Computed values

Calculations on LaAlPbGe (lanthanum aluminum lead germanide) in P3m1, trigonal with OFR2 (remark: doubtful: it includes the strain energy of another functional's geometry) yield an energy of formation of -0.39 eV per atom.
Calculations on TiVO4 (titanium vanadium oxide) in Pmma, orthorhombic with r2SCAN+D3(BJ)-ATM yield an energy of formation of -2.96 eV per atom.
With DFT-r2SCAN, we obtain for BiGaO3 (bismuth gallium oxide) in Pmc21, orthorhombic an energy of formation of -1.66 eV per atom.
Calculations on a nanosheet of VPt4S3Se7 in Cm, monoclinic (layer count 1) with DFT-r2SCAN (remark: doubtful: it includes the strain energy of another functional's geometry) yield an energy of formation of -0.48 eV per atom.
Calculations on Rb2AgCl7 (rubidium silver chloride) in C2/m, monoclinic with DFT-HSE06 yield an energy of formation of -0.97 eV per atom.
With DFT-PBEsol, we obtain for intermetallic BaGa3 in P63/mmc, hexagonal an energy of formation of -0.41 eV per atom.
With DFT-PBEsol, we obtain for intermetallic La5Ga2 in Ibam, orthorhombic an energy of formation of -0.34 eV per atom.
Calculations on CdZn2STe2 in I-4m2 with DFT-PBEsol yield an energy of formation of -0.46 eV per atom.
With SevenNet-l3i5+D3(BJ) (machine-learned potential), we obtain for a nanosheet of IrSF in P3m1, trigonal (layer count 1) an energy of formation of -0.55 eV per atom.
Calculations on ordered Hf0.2Ti0.8C in I4/m, tetragonal with r2SCAN-L (remark: doubtful: it includes the strain energy of another functional's geometry) yield an energy of formation of -0.99 eV per atom.
With RPA@PBEsol, we obtain for V3S4 in C2/m (remark: doubtful: it includes the strain energy of another functional's geometry) an energy of formation of -1.20 eV per atom.
With DFT-HSE06, we obtain for intermetallic Y2Rh2Au in P4/mbm, tetragonal (remark: doubtful: it includes the strain energy of another functional's geometry) an energy of formation of -0.94 eV per atom.
With MACE-MPA-0 (machine-learned potential), we obtain for intermetallic CoPdAu2Sn4 in C2/m, monoclinic an energy of formation of -0.24 eV per atom.
With BEEF-vdW, we obtain for TiVS3 in P21/m (remark: doubtful: it includes the strain energy of another functional's geometry) an energy of formation of -1.22 eV per atom.
With DFT-PBEsol, we obtain for Mn3Co in I4/mmm (remark: doubtful) an energy of formation of -0.06 eV per atom.
Calculations on Ti2Si (titanium silicide) in I4/mcm, tetragonal with RPA@r2SCAN yield an energy of formation of -0.65 eV per atom.
Calculations on La2Co2Pb3GeSi2 in C2, monoclinic with DFT-r2SCAN yield an energy of formation of -0.33 eV per atom.
Calculations on NiPtAl in Pnma with vdW-DF2 (remark: doubtful: it includes the strain energy of another functional's geometry) yield an energy of formation of -0.65 eV per atom.
With DFT-PBEsol, we obtain for Zr4NS in I41md an energy of formation of -1.22 eV per atom.
With DFT-PBEsol, we obtain for LaCe3Pt16In4 in P-43m an energy of formation of -0.80 eV per atom.
With DFT-HSE06, we obtain for Sc4O (scandium oxide) in Cmce, orthorhombic (remark: doubtful: it includes the strain energy of another functional's geometry) an energy of formation of -1.18 eV per atom.
With PET-OMAD-S (machine-learned potential), we obtain for GaAl3As3Bi in R3m an energy of formation of -0.23 eV per atom.
With optB88-vdW, we obtain for Zr3NbN4 (zirconium niobium nitride) in R-3m, rhombohedral (remark: doubtful: it includes the strain energy of another functional's geometry) an energy of formation of -1.81 eV per atom.
With optB88-vdW, we obtain for HfTaSnSe6 (hafnium tantalum tin selenide) in Cm, monoclinic (remark: doubtful: it includes the strain energy of another functional's geometry) an energy of formation of -0.81 eV per atom.
With DFT-HSE06, we obtain for La2LuScO6 (lanthanum lutetium scandium oxide) in P3m1, trigonal an energy of formation of -3.48 eV per atom.
Calculations on intermetallic Co3NiMn4 in Im-3m, cubic with RPA@PBEsol (remark: doubtful: it includes the strain energy of another functional's geometry) yield an energy of formation of -0.10 eV per atom.
Calculations on Mn2HfZr2S8 (manganese hafnium zirconium sulfide) in C2/m, monoclinic with PET-OMat-S (machine-learned potential) yield an energy of formation of -1.23 eV per atom.
With PET-OMAD-S (machine-learned potential), we obtain for ScPd5Zn4 in P4/mmm an energy of formation of -0.64 eV per atom.
Calculations on intermetallic Pd6AuIn8 in R-3, rhombohedral with BEEF-vdW (remark: doubtful: it includes the strain energy of another functional's geometry) yield an energy of formation of -0.37 eV per atom.
Calculations on Ca2Pd2In3 in C2/m with PET-OMat-S (machine-learned potential) yield an energy of formation of -0.63 eV per atom.
In experiments on Y2O3 (C), the formation enthalpy is -1905.3 kJ/mol (298 K). Calculations on Gd2S3-type Y2O3 in Pnma with mBEEF (remark: doubtful: it includes the strain energy of another functional's geometry) yield an energy of formation of -3.80 eV per atom.
With BLYP, we obtain for La5TlSe3S in Cm, monoclinic (remark: doubtful: it includes the strain energy of another functional's geometry) an energy of formation of -1.71 eV per atom.